DFT results

With HSE06, we obtain for an aluminum substitutional next to an arsenic substitutional in elemental silicon (lowest formation energy configuration for each q) a change in formation energy at a hydrostatic volume change of -1.5% (charge 0) of 64 meV, a change in formation energy at a hydrostatic volume change of +1.5% (charge 0) of -64 meV, a change in formation energy at -2% biaxial strain in the (001) plane in the most favourable orientation (charge 0) of 102 meV, a change in formation energy at +2% biaxial strain in the (001) plane in the most favourable orientation (charge 0) of -112 meV, a change in formation energy at -1% strain under uniaxial stress along [110] in the most favourable orientation (charge 0) of 22 meV and a change in formation energy at +1% strain under uniaxial stress along [110] in the most favourable orientation (charge 0) of -28 meV.

With HSE06, we obtain for a boron dopant on a silicon site next to a carbon dopant on a nitrogen site in β-trisilicon tetranitride (lowest formation energy configuration for each q) (remark: not checked against measurements) a change in formation energy at a hydrostatic volume change of -1.5% (charge 0) of -146 meV, a change in formation energy at a hydrostatic volume change of +1.5% (charge 0) of 134 meV, a change in formation energy at -2% biaxial strain in the (001) plane (charge 0) of 40 meV, a change in formation energy at +2% biaxial strain in the (001) plane (charge 0) of -162 meV, a change in formation energy at -1% strain under uniaxial stress along [100] in the most favourable orientation (charge 0) of 6 meV and a change in formation energy at +1% strain under uniaxial stress along [100] in the most favourable orientation (charge 0) of -25 meV.

Calculations on an arsenic dopant on a silicon site next to a fluorine dopant on a carbon site in 4H-carborundum (lowest formation energy configuration for each q) with HSE06 (remark: not checked against measurements) yield a change in formation energy at a hydrostatic volume change of -1.5% (charge 0) of 190 meV, a change in formation energy at a hydrostatic volume change of +1.5% (charge 0) of -192 meV, a change in formation energy at -1% strain under uniaxial stress along [100] in the most favourable orientation (charge 0) of -137 meV and a change in formation energy at +1% strain under uniaxial stress along [100] in the most favourable orientation (charge 0) of -105 meV.

With HSE06, we obtain for a tin dopant on a hafnium site next to an oxygen vacancy defect in monoclinic hafnium(IV) oxide (lowest formation energy configuration for each q) (remark: not checked against measurements) a change in formation energy at a hydrostatic volume change of -1.5% (charge +2, Fermi level at the valence band top) of -11 meV, a change in formation energy at a hydrostatic volume change of +1.5% (charge +2, Fermi level at the valence band top) of -19 meV, a change in formation energy at -2% biaxial strain in the (001) plane (charge +2, Fermi level at the valence band top) of -193 meV, a change in formation energy at +2% biaxial strain in the (001) plane (charge +2, Fermi level at the valence band top) of 1 meV, a change in formation energy at -1% strain under uniaxial stress along [100] (charge +2, Fermi level at the valence band top) of -44 meV and a change in formation energy at +1% strain under uniaxial stress along [100] (charge +2, Fermi level at the valence band top) of 37 meV.

Calculations on a carbon dopant on a nitrogen site next to a silicon dopant on an aluminum site in aluminium nitride (lowest formation energy configuration for each q) with HSE06 (remark: not checked against measurements) yield a change in formation energy at a hydrostatic volume change of -1.5% (charge 0) of 3 meV, a change in formation energy at a hydrostatic volume change of +1.5% (charge 0) of -3 meV, a change in formation energy at -2% biaxial strain in the (001) plane (charge 0) of 2 meV, a change in formation energy at +2% biaxial strain in the (001) plane (charge 0) of 1 meV, a change in formation energy at -1% strain under uniaxial stress along [100] in the most favourable orientation (charge 0) of -6 meV and a change in formation energy at +1% strain under uniaxial stress along [100] in the most favourable orientation (charge 0) of -3 meV.

Calculations on As on Ge's site next to a vacancy of O in rutile GeO2 [P42/mnm] (in its lowest form at each charge) with HSE06 (remark: the pair may not be bound; not checked against measurements) yield a change in formation energy at a hydrostatic volume change of -1.5% (charge +3, Fermi level at the valence band top) of 111 meV, a change in formation energy at a hydrostatic volume change of +1.5% (charge +3, Fermi level at the valence band top) of -133 meV, a change in formation energy at -2% biaxial strain in the (001) plane (charge +3, Fermi level at the valence band top) of 135 meV, a change in formation energy at +2% biaxial strain in the (001) plane (charge +3, Fermi level at the valence band top) of -368 meV, a change in formation energy at -1% strain under uniaxial stress along [100] (charge +3, Fermi level at the valence band top) of 10 meV and a change in formation energy at +1% strain under uniaxial stress along [100] (charge +3, Fermi level at the valence band top) of -58 meV.

With HSE06, we obtain for a silicon dopant on a gallium site next to an oxygen vacancy defect in indium gallium zinc oxide [P2/m, No. 10] (ordered-cation model, ground-state structure for each q) (remark: the pair may not be bound; not checked against measurements) a change in formation energy at a hydrostatic volume change of -1.5% (charge +3, Fermi level at the valence band top) of 142 meV, a change in formation energy at a hydrostatic volume change of +1.5% (charge +3, Fermi level at the valence band top) of -157 meV, a change in formation energy at -2% biaxial strain in the (001) plane (charge +3, Fermi level at the valence band top) of -583 meV, a change in formation energy at +2% biaxial strain in the (001) plane (charge +3, Fermi level at the valence band top) of 362 meV, a change in formation energy at -1% strain under uniaxial stress along [100] (charge +3, Fermi level at the valence band top) of -18 meV and a change in formation energy at +1% strain under uniaxial stress along [100] (charge +3, Fermi level at the valence band top) of 12 meV.

With HSE06, we obtain for a cobalt dopant on a gallium site in β-gallium sesquioxide [C2/m, No. 12] (lowest formation energy configuration for each q) (remark: the supercell may bias an open shell's anisotropy; not checked against measurements) a change in formation energy at a hydrostatic volume change of -1.5% (charge +1, Fermi level at the valence band top) of -87 meV, a change in formation energy at a hydrostatic volume change of +1.5% (charge +1, Fermi level at the valence band top) of 83 meV, a change in formation energy at -2% biaxial strain in the (001) plane (charge +1, Fermi level at the valence band top) of -184 meV, a change in formation energy at +2% biaxial strain in the (001) plane (charge +1, Fermi level at the valence band top) of 259 meV, a change in formation energy at -1% strain under uniaxial stress along [100] (charge +1, Fermi level at the valence band top) of -34 meV and a change in formation energy at +1% strain under uniaxial stress along [100] (charge +1, Fermi level at the valence band top) of 35 meV.

With HSE06, we obtain for a copper dopant on a hafnium site in hafnium(IV) silicate [I41/amd, No. 141] (lowest formation energy configuration for each q) (remark: not checked against measurements) a change in formation energy at a hydrostatic volume change of -1.5% (charge -3, Fermi level at the valence band top) of 214 meV, a change in formation energy at a hydrostatic volume change of +1.5% (charge -3, Fermi level at the valence band top) of -241 meV, a change in formation energy at -2% biaxial strain in the (001) plane (charge -3, Fermi level at the valence band top) of 190 meV, a change in formation energy at +2% biaxial strain in the (001) plane (charge -3, Fermi level at the valence band top) of -376 meV, a change in formation energy at -1% strain under uniaxial stress along [100] in the most favourable orientation (charge -3, Fermi level at the valence band top) of 50 meV and a change in formation energy at +1% strain under uniaxial stress along [100] in the most favourable orientation (charge -3, Fermi level at the valence band top) of -82 meV.

With HSE06, we obtain for an aluminum dopant on a zirconium site next to an oxygen vacancy defect in ordered Hf0.5Zr0.5O2 [Pc, No. 7] (atomically ordered alloy, global-minimum geometry for each charge state q) (remark: not checked against measurements) a change in formation energy at a hydrostatic volume change of -1.5% (charge +1, Fermi level at the valence band top) of -19 meV, a change in formation energy at a hydrostatic volume change of +1.5% (charge +1, Fermi level at the valence band top) of -14 meV, a change in formation energy at -2% biaxial strain in the (001) plane (charge +1, Fermi level at the valence band top) of -149 meV, a change in formation energy at +2% biaxial strain in the (001) plane (charge +1, Fermi level at the valence band top) of -87 meV, a change in formation energy at -1% strain under uniaxial stress along [100] (charge +1, Fermi level at the valence band top) of 11 meV and a change in formation energy at +1% strain under uniaxial stress along [100] (charge +1, Fermi level at the valence band top) of -37 meV.

With HSE06, we obtain for interstitial H next to interstitial H in θ-Al2O3 [C2/m] (in its lowest form at each charge) (remark: not checked against measurements) a change in formation energy at a hydrostatic volume change of -1.5% (charge 0) of 119 meV, a change in formation energy at a hydrostatic volume change of +1.5% (charge 0) of -114 meV, a change in formation energy at -2% biaxial strain in the (001) plane (charge 0) of 274 meV, a change in formation energy at +2% biaxial strain in the (001) plane (charge 0) of -224 meV, a change in formation energy at -1% strain under uniaxial stress along [100] (charge 0) of 71 meV and a change in formation energy at +1% strain under uniaxial stress along [100] (charge 0) of -64 meV.

With HSE06, we obtain for a cobalt dopant on an indium site in bixbyite diindium trioxide (lowest formation energy configuration for each q) (remark: the supercell may bias an open shell's anisotropy; not checked against measurements) a change in formation energy at a hydrostatic volume change of -1.5% (charge 0) of -127 meV, a change in formation energy at a hydrostatic volume change of +1.5% (charge 0) of 120 meV, a change in formation energy at -2% biaxial strain in the (001) plane in the most favourable orientation (charge 0) of -197 meV, a change in formation energy at +2% biaxial strain in the (001) plane in the most favourable orientation (charge 0) of 139 meV, a change in formation energy at -1% strain under uniaxial stress along [110] in the most favourable orientation (charge 0) of -43 meV and a change in formation energy at +1% strain under uniaxial stress along [110] in the most favourable orientation (charge 0) of 17 meV.

With HSE06, we obtain for an oxygen vacancy defect in monoclinic zirconium(IV) oxide (lowest formation energy configuration for each q) (remark: not checked against measurements) a change in formation energy at a hydrostatic volume change of -1.5% (charge 0) of -20 meV, a change in formation energy at a hydrostatic volume change of +1.5% (charge 0) of 8 meV, a change in formation energy at -2% biaxial strain in the (001) plane (charge 0) of -24 meV, a change in formation energy at +2% biaxial strain in the (001) plane (charge 0) of -43 meV, a change in formation energy at -1% strain under uniaxial stress along [100] (charge 0) of 0 meV and a change in formation energy at +1% strain under uniaxial stress along [100] (charge 0) of -5 meV.

Calculations on an oxygen dopant on a nitrogen site in gallium mononitride (lowest formation energy configuration for each q) with HSE06 (remark: not checked against measurements) yield a change in formation energy at a hydrostatic volume change of -1.5% (charge +1, Fermi level at the valence band top) of 12 meV, a change in formation energy at a hydrostatic volume change of +1.5% (charge +1, Fermi level at the valence band top) of -12 meV, a change in formation energy at -2% biaxial strain in the (001) plane (charge +1, Fermi level at the valence band top) of 93 meV, a change in formation energy at +2% biaxial strain in the (001) plane (charge +1, Fermi level at the valence band top) of 38 meV, a change in formation energy at -1% strain under uniaxial stress along [100] (charge +1, Fermi level at the valence band top) of 53 meV and a change in formation energy at +1% strain under uniaxial stress along [100] (charge +1, Fermi level at the valence band top) of 19 meV.

With GGA-PBEsol, we obtain for a titanium dopant on a copper site in C16 copper dialuminide (remark: not checked against measurements) a change in formation energy at a hydrostatic volume change of -1.5% of 110 meV, a change in formation energy at a hydrostatic volume change of +1.5% of -106 meV, a change in formation energy at -2% biaxial strain in the (001) plane of 225 meV, a change in formation energy at +2% biaxial strain in the (001) plane of -182 meV, a change in formation energy at -1% strain under uniaxial stress along [100] of 31 meV and a change in formation energy at +1% strain under uniaxial stress along [100] of -31 meV.

With HSE06, we obtain for an oxygen divacancy in zinc monoxide (lowest formation energy configuration for each q) (remark: not checked against measurements) a change in formation energy at a hydrostatic volume change of -1.5% (charge +2, Fermi level at the valence band top) of 78 meV, a change in formation energy at a hydrostatic volume change of +1.5% (charge +2, Fermi level at the valence band top) of -98 meV, a change in formation energy at -2% biaxial strain in the (001) plane (charge +2, Fermi level at the valence band top) of 177 meV, a change in formation energy at +2% biaxial strain in the (001) plane (charge +2, Fermi level at the valence band top) of -284 meV, a change in formation energy at -1% strain under uniaxial stress along [100] in the most favourable orientation (charge +2, Fermi level at the valence band top) of 42 meV and a change in formation energy at +1% strain under uniaxial stress along [100] in the most favourable orientation (charge +2, Fermi level at the valence band top) of -16 meV.